DFT results

formula  system  method  remark  result
adsorbed HfCl4 on a bare β-Ga2O3 (010) surface  molecularly adsorbed at 0.73 per nm²  r²SCAN+rVV10  the surface is metastable, as it has a lower form; at best metastable, as a reacted form is lower in r2SCAN+rVV10; a bond of the surface opens  shortest bond from adsorbate Cl to surface Ga 2.27 Å; shortest bond from adsorbate Hf to surface O 2.06 Å; largest change in Hf-Cl bond length on adsorption 0.377 Å
Cl adatom on amorphous InGaZnO4 with 6.9 OH/nm²  θ = 0.86 nm⁻²  r²SCAN+rVV10  one small patch, and a learned potential made the glass; the surface is metastable, as it has a lower form  shortest bond from adsorbate Cl to surface Ga 2.26 Å; shortest hydrogen bond (O-H···Cl, from the surface's H to the acceptor) 2.53 Å